Calculated properties

Cu2Al2SeS3 (C2)
functional: DFT-HSE06
calculated lowest direct bandgap: 2.86 eV
density ρ: 3.80 g cm⁻³
signed distance to the hull of all other phases (positive above): 6 meV atom⁻¹

Sr3Cr2O7 (I4/mmm)
functional: r2SCAN+U
rigidity modulus: 89 GPa
Young's modulus of elasticity: 223 GPa

Nd2O2(CO3) (Cmcm)
functional: r2SCAN+rVV10
volume: 13.5 Å³/atom

silver cadmium indium sulfide AgCd2InS4 (Pmn2_1), carriers: holes
functional: DFT-HSE06
smallest principal hole effective mass (HSE06): 0.89 m₀
largest principal hole effective mass (HSE06): 1.60 m₀
assured HSE06 hole DOS effective mass: 1.44 m₀
valence-band N_v*K* at the HSE06 level: 1.3
assured hole Fermi surface complexity factor (HSE06): 1.3
HSE06 minimum direct VB1–VB2 splitting near the VBM: 0.01 eV

titanium vanadium oxide TiV2O4 (Fd-3m), temperature: 300
functional: Boltzmann equation in PET-OMat, on a structure that the potential relaxed and DFT didn't
remark: without scattering by spins
κ_lat along the b axis at 300 K from the phonon Boltzmann equation with a machine-learned potential: 26.50 W/m·K
κ_L,c(300 K) from MLIP + phonon BTE: 26.50 W/m·K

TaRu5 intermetallic (P-62m)
functional: DFT-r2SCAN
volume: 14.2 Å³/atom

InSiTe3 (P-31m)
functional: Meep, on r2SCAN+rVV10 with the gap of HSE06
wire-grid polarisation extinction ratio for 193 nm light: 20.7 dB
transmittance of the wire-grid polariser at a wavelength of 193 nm: 34 %

ordered Ge0.125Si0.875 (P-43m)
functional: Boltzmann equation in r2SCAN
fraction of the phonon thermal conductivity carried by interband tunneling at 300 K (r2SCAN BTE): 0.00 %
κ_L anisotropy (max/min) at 300 K from the r²SCAN phonon BTE: 1.00
lattice contribution to the thermal conductivity along the least conducting axis at 300 K, calculated by solving the BTE with the r²SCAN functional: 68.61 W/m·K
r2SCAN Boltzmann-equation mean phonon linewidth relative to frequency at 300 K: 0.30 %
directionally averaged lattice contribution to the thermal conductivity at 300 K (DFT, r2SCAN): 68.61 W/m·K

α-ThSi2-type LaSi2 (I4_1/amd)
functional: DFT-r2SCAN
rigidity modulus: 42 GPa
Young's modulus of elasticity: 108 GPa

Cd4OS3 (P-43m)
functional: DFT-HSE06
largest eigenvalue of the κ_l tensor at 300 K (HSE06 + BTE): 8.02 W/m·K

Sc4Se3S2 (C2/m)
functional: r2SCAN+rVV10
volume: 20.8 Å³/atom

bismuth indium telluride BiIn3Te2 (P3m1)
functional: DFT-HSE06
calculated lowest direct bandgap: 0.07 eV

barium silver cobalt nitride Ba2AgCoN2 (Pmmm)
functional: DFT-r2SCAN
magnetization M: 0.00 μB per atom

calcite-type GaBO3
functional: DFT-r2SCAN
formation energy from the elements: -2.34 eV/atom

lutetium titanium tantalum oxide LuTiTaO6 (P2_1/c), temperature: 300, mass of: Ti, mass: 181.0
functional: Boltzmann equation in r2SCAN, with Ti's mass set to 181
relative coherence contribution to the lattice thermal conductivity at 300 K (BTE, r2SCAN, one element's mass changed): 14.47 %
Γ_4ph/Γ_total of heat-carrying phonons at 300 K (r2SCAN, BTE, mass of one element changed): 7.1 %
phonon mean free path at 50% cumulative lattice thermal conductivity at 300 K (BTE, r2SCAN, one element's mass changed): 23.6 nm
κ_ph,a (300 K, r2SCAN BTE, modified mass for one atomic species): 4.92 W/m·K
b-axis lattice thermal conductivity at 300 K (BTE, r2SCAN) with the atomic mass of one element changed: 3.65 W/m·K
lattice thermal conductivity along the c axis at 300 K (BTE, r2SCAN, one element's mass modified): 2.61 W/m·K

thallium cadmium tin telluride Tl2CdSnTe4 (I-42m)
functional: derived from AMSET without the carriers' screening of phonons (r2SCAN's bands fitted to HSE06's, with spin-orbit coupling), and from the phonons' Boltzmann equation (r2SCAN+rVV10)
maximum n-type thermoelectric figure of merit at 900 K (κ_L scaled from 300 K): 3.124

stannite Cu2HgGeTe4 (I-42m)
functional: Boltzmann equation in r2SCAN
fraction of the phonon thermal conductivity carried by interband tunneling at 300 K (r2SCAN BTE): 2.57 %
r2SCAN Boltzmann-equation mean phonon linewidth relative to frequency at 300 K: 2.28 %

yttrium gallium oxide Y3GaO6 (Cmc2_1)
functional: DFT-r2SCAN
lattice thermal conductivity along the a axis at 300 K from the Boltzmann transport equation with r2SCAN: 5.59 W/m·K
κ_lat,b (300 K, BTE, r2SCAN): 4.37 W/m·K
c-axis κ_lat at 300 K from first-principles Boltzmann transport (r²SCAN): 7.23 W/m·K
phonon MFP at 50% of cumulative κ_L at 300 K from the Boltzmann transport equation with r2SCAN: 50.9 nm
isotopically pure average lattice thermal conductivity at 300 K (r2SCAN, BTE): 5.74 W/m·K
four-phonon contribution to the total scattering rate of heat-carrying phonons at 300 K (BTE, r2SCAN): 4.5 %

CdBe2Te3 (Cc)
functional: strained cells' stresses (r2SCAN)
P-wave modulus (AMSET input): 89 GPa

SrRh2Ga2 intermetallic (Fddd), (1 0 0) surface
functional: DFT-r2SCAN
surface energy γ: 1.28 J m⁻²

KZn4Sb3O12 (R3)
functional: DFT-HSE06
calculated lowest direct bandgap: 3.86 eV

Cu2ZnSiTe2Se2 (P1)
functional: DFT-r2SCAN
density ρ: 5.54 g cm⁻³
signed distance to the hull of all other phases (positive above): 34 meV atom⁻¹
atomization energy per atom: 3.29 eV/atom

Ba2GaGeP (P2_1/m)
functional: derived from AMSET without the carriers' screening of phonons (r2SCAN's bands fitted to HSE06's, with spin-orbit coupling), and from the phonons' Boltzmann equation (r2SCAN)
maximum n-type thermoelectric figure of merit at 600 K (κ_L scaled from 300 K): 0.78

magnesium cadmium oxide Mg2CdO3 (P-3m1)
functional: DFT-r2SCAN
volume: 10.5 Å³/atom

HfBi (Cmcm)
functional: rev-vdW-DF2
volume: 24.4 Å³/atom

ZnIn2Se4 (P-3m1), (0001) surface
functional: r2SCAN+rVV10
ionization potential (IP): 4.91 eV

scandium titanium oxide Sc2Ti2O7 (C2/m)
functional: DFT-HSE06
magnetization M: 0.00 μB per atom

Ir5Sn7 (I4mm)
functional: DFT-r2SCAN
formation energy from the elements: -0.27 eV/atom

InGeAs (Imm2)
functional: r2SCAN+rVV10
remark: without scattering by electrons
lattice thermal conductivity along the a axis at 300 K from the Boltzmann transport equation with r2SCAN: 17.43 W/m·K
κ_lat,b (300 K, BTE, r2SCAN): 14.05 W/m·K
c-axis κ_lat at 300 K from first-principles Boltzmann transport (r²SCAN): 15.47 W/m·K
isotopically pure average lattice thermal conductivity at 300 K (r2SCAN, BTE): 15.85 W/m·K
lattice contribution to the thermal conductivity at 300 K, maximized over direction (Boltzmann equation, r2SCAN functional): 17.43 W/m·K

(0 1 0)-oriented NaSi2N3 surface (Cmc2_1)
functional: r2SCAN+rVV10
surface energy γ: 2.05 J m⁻²

MoNi8 intermetallic (I4/mmm)
functional: r2SCAN, for the best-conducting or the mean polarisation
remark: above a zero of ε1 at 11.03 eV that is too damped to count
lowest plasmon energy ħω_p (highest-conductivity or averaged polarization): 12.65 eV

AuGeTe (Pmn2_1)
functional: DFT (LDA)
K_0: 43 GPa